{"formula": "ThVS3", "sg": "Pnma", "xc": "DFT (r2SCAN)", "density [g/cm³]": 6.15, "energy above competing phases [meV/atom]": 2, "cohesive energy [eV/atom]": 5.81}
{"formula": "Cs2AgScCl6", "sg": "Fm-3m, cubic", "xc": "r²SCAN+rVV10", "density [g/cm³]": 3.75, "energy above competing phases [meV/atom]": -19, "cohesive energy [eV/atom]": 3.86}